DFT results

MACE-MPA-0 (machine-learned potential) gives the (110) facet of CoPtNi3 (#107) (3.6 Å thick) a surface formation energy of 2.06 J m-2.
LDA+SOC predicts that the (110) facet of CoNi3Cu2 (#99) (3.5 Å thick) (remark: doubtful: it includes the strain energy of another functional's geometry) has a surface formation energy of 2.57 J m-2.
vdW-DF-C09 gives Br substituting for N in CuBC4N4 (P-43m) (1 in 16) (remark: doubtful: it includes the strain energy of another functional's geometry) a substitutional energy of 2.85 eV.
PBEsol gives HfSi3Ge3C7 (#8) (remark: doubtful) a harmonic mean of the directional hole effective masses of 0.589 m_0.
HSE06+SOC gives Hg substituting for Cd (site 3 of 4) in MgCd2STe2 (Cm) (1 in 12) a theoretical maximum bandgap in the neighbourhood of the Fermi energy of 1.418 eV and a theoretical highest occupied to lowest unoccupied eigenvalue gap of 1.418 eV.
HSE06 predicts that the (100) surface of CdHg2Zn2Se5 (Imm2) (6.2 Å film) has an EA of 4.07 eV.
PBEsol predicts that the (10-10) facet of Mn5Co (#189) (3.7 Å thick) (remark: doubtful) has a mean density of states in a window of roughly ±0.2 eV centred on E_F of 1.463 states/eV per atom, a spin polarization near E_F of 29.39 % and a max. atomic spin moment m_s of 1.932 μ_B.
PET-OMat-S (machine-learned potential) predicts that ordered Sr0.5Ca0.5MgAg2 (#25) has a Debye temperature derived from elastic moduli of 178.2 K.
LDA predicts that the (11-20) surface of SrGe2 (R-3m) (8.2 Å film) has an EA of 3.44 eV.
MS1 predicts that La on the Sc site (La_Sc) in ScTaAl4 (#216) (1 in every 4 substituted) (remark: doubtful: it includes the strain energy of another functional's geometry) has a substitutional energy of 1.09 eV.
r2SCAN predicts that the (10-10) surface of Y3IrAg2 (P-3m1) (17.1 Å film) has a mean density of states in a window of roughly ±0.2 eV centred on E_F of 0.704 states/eV per atom.
PBEsol gives Ga on the Zn site (Ga_Zn) in Cu2ZnO4 (#141) (1 in every 4 substituted) (remark: not the ground state; doubtful: the moment doesn't fit the electron count, so bands are partly filled on this k-mesh) a mean density of states in a window of roughly ±0.4 eV centred on E_F of 0.494 states/eV per atom, a spin polarization near E_F of 2.38 %, a total spin magnetic moment of the cell of 13.97 μ_B and a max. atomic spin moment m_s of 0.876 μ_B.